DFT results

| Crystal | Space group | Theory | Electronic permittivity in HSE06 |
|---|---|---|---|
| HfSnO4 | P2/c | HSE06, on the structure from r²SCAN | 4.02 |